Calculated properties

| Compound | System | Theory | Remark | Ga 1s binding energy shift without final-state effects, relative to the Ga average in the defect-free film [eV] | Initial-state ΔBE(Ga 1s) vs. the same atom without the defect [eV] |
|---|---|---|---|---|---|
| amorphous indium gallium zinc oxide with an atomic ratio of In:Ga:Zn = 1:4:1 | Ga atom (bonded to 4 O; 2.87 Å from the defect) at interstitial H (charge -1; as H on metal; nearest metals Ga at 1.6 Å, Zn at 1.8 Å, Ga at 2.8 Å, Ga at 2.9 Å and Ga at 3.0 Å) | r²SCAN | not checked against measurements; a learned potential made the glass; usually not the lowest form at this charge; without the cell's charged background, about 0.2 eV higher per unit of positive charge; with the core hole its sign may differ | 0.11 | -0.34 |
| amorphous Ga-Zn mixed oxide with a molar Ga-to-Zn ratio of 1:1 | Ga atom (bonded to 4 O; 2.99 Å from the defect) at interstitial H (charge -1; as H on metal; nearest metals Zn at 1.6 Å, Zn at 1.6 Å, Ga at 2.7 Å, Ga at 3.0 Å and Ga at 3.4 Å) | r²SCAN | not checked against measurements; a learned potential made the glass; usually not the lowest form at this charge; includes a lasting rearrangement of the glass; without the cell's charged background, about 0.2 eV higher per unit of positive charge; with the core hole its sign may differ | 0.10 | 0.11 |
| amorphous Ga-Zn mixed oxide with a molar Ga-to-Zn ratio of 5:1 | Ga atom (bonded to 4 O; 3.16 Å from the defect) at an O vacancy (charge 0; the missing O was bonded to 3 Ga; nearest metals Ga at 1.5 Å, Ga at 1.5 Å, Ga at 2.0 Å, Ga at 3.2 Å and Zn at 3.3 Å) | r²SCAN | not checked against measurements; a learned potential made the glass; with the core hole its sign may differ | -0.04 | -0.27 |
| amorphous Ga-Zn oxide (Ga:Zn = 2:1) | Ga atom (bonded to 4 O; 3.18 Å from the defect) at interstitial H (charge -1; as a hydroxyl; nearest metals Ga at 2.4 Å, Zn at 2.5 Å, Zn at 2.7 Å, Ga at 3.2 Å and Ga at 3.2 Å) | r²SCAN | not checked against measurements; a learned potential made the glass; metals trap two of the electrons; without the cell's charged background, about 0.2 eV higher per unit of positive charge; with the core hole its sign may differ | 0.34 | 0.00 |